- Ba₃Sr₃Ca in P6₃/m, (0001)-oriented surface, film 10.3 angstroms in thickness: r2SCAN meta-GGA vacuum work function 2.49 eV
- YNbSe₄ in I4₁/a: DFT (PBEsol) (remark: doubtful) reciprocal of the direction-averaged inverse hole effective mass 0.679 m0
- P₂S₃ in Pmn2₁, freestanding sheet, 1-layer-thick film: r2SCAN meta-GGA theoretical VBM–CBM gap 2.87 eV
- Ti4MoWCr6 in I4/mmm: SCAN (remark: doubtful: a missing or small moment may come from starting with too little spin, or none) electronic DOS in a window of about ±0.4 eV centered on the Fermi energy 1.337 states/eV per atom
- InGaN2 in Pmc21, (010) surface, 11.6 Å film: HSE12 IP 5.49 eV
- BaAgBi in P4/nmm, (100)-oriented surface, film 5.0 angstroms in thickness: HSE06 hybrid DFT theoretical minimum direct band gap 0.390 eV
- Ag2ZnSnS4 in I-42m, Mn substituting for Ag, 1 in 8: DFT (PBEsol) (remark: doubtful: the moment doesn't fit the electron count, so bands are partly filled on this k-mesh) theoretical highest occupied to lowest unoccupied eigenvalue gap 0.000 eV
- TiNb₂Ru₃ in P3̄m1, (101̄0)-oriented surface, film 15.2 angstroms in thickness: r²SCAN+SOC theoretical VBM–CBM gap 0.00 eV
- Ti₃Zn₂O in P4₁32, (001)-oriented surface, film 8.4 angstroms in thickness: DFT (PBEsol) electronic DOS in a window of about ±0.2 eV centered on the Fermi energy 0.881 states/eV per atom
- Y3Au2Zn in P4/mmm, (110) surface, 10.1 Å film: HSEsol theoretical VBM–CBM gap 0.00 eV
- Ti₂V₃Al in Amm2: DFT (PBEsol) compression modulus 145 GPa
- NaMg₂AlSe₂S₂ in Fmm2: DD-RSH-CAM theoretical VBM–CBM gap 4.62 eV
- Pd₂CuSn in P4/mmm, neutral point defect V_{Sn}, 32-atom cell, chemical potentials of the pure elements: DFT (PBEsol) formation enthalpy 1.86 eV
- SnS2 in R-3m, Mg substituting for Sn (site 1 of 2), 1 in 12: r²SCAN+rVV10 substitution energy 0.93 eV
- D019 Ni₃In, point defect Cd_{In}, sublattice concentration 1/6: rVV10 electronic DOS in a window of about ±0.4 eV centered on the Fermi energy 1.168 states/eV per atom, near-EF spin polarization -23.51 %, largest single-site spin moment (m_max) 0.227 Bohr magnetons
- ordered Mg₀.₈Zn₀.₂Ag, film with its surfaces parallel to the (110) planes, around 9 angstroms thick, outermost magnesium swapped out for indium: HSE12s vacuum work function 4.44 eV
- Mg₃Y₃RhPd₂ in P31m, neutral point defect Bᵢ, 27-atom cell, chemical potentials of the pure elements: r2SCAN meta-GGA formation enthalpy 1.03 eV
- Au₄Ga₃Sn₃ in P3m1: DFT-LDA enthalpy of formation -0.23 eV/atom
- Ag2SiS3 in Cmc21, (100) surface, 11.4 Å film: LAK IP 5.99 eV
- CsLiI2 in P4/nmm, neutral I vacancy (6-fold site), 64-atom cell, from the pure elements: DFT (PBEsol) formation enthalpy 3.70 eV
- La₃NTeSe in P2₁/m: DFT (PBEsol) softest optical mode frequency at q = 0 (negative if unstable) 37.81 cm⁻¹
- CGeSi₃ in Imm2: LAK (remark: doubtful: it includes the strain energy of another functional's geometry) enthalpy of formation 0.24 eV/atom
- Sc₂TiZnN in P4/mmm, neutral point defect Ti_{Zn}, 30-atom cell, chemical potentials of the pure elements: r²SCAN+rVV10 formation enthalpy 2.07 eV
- Mg5Zn3O8 in P3m1, neutral Mg vacancy (site 2 of 5), 48-atom cell, from the pure elements: OFR2 (remark: doubtful: it includes the strain energy of another functional's geometry) formation enthalpy 8.03 eV